Simulation summary

According to SG4, a neutral Pd interstitial in YPd2Sn (P63/mmc) (32-atom cell) has a DOS near E_F (about ±0.4 eV) of 0.509 states/eV per atom. At the r²SCAN-L level, rhombohedral Ge₂Mg₂Rh₃ (R3̄m) shows a DOS near E_F (about ±0.4 eV) of 0.412 states/eV per atom. According to r²SCAN+rVV10, neutral antisite La on the In sublattice (La_In) in tetragonal InLaOY₂ (P4/mmm) (30-atom host supercell) has a DOS near E_F (about ±0.4 eV) of 0.675 states/eV per atom. According to DFT (r2SCAN), Nb substituting for Ta (Nb_Ta) (site 3 of 3) in rhombohedral O₆Ta₃W (R3) (1 in every 12 substituted) (remark: doubtful: the cells may differ in a second way, such as a distortion that only some of them made, so their differences needn't come from the stated change) has a DOS near E_F (about ±0.4 eV) of 0.276 states/eV per atom.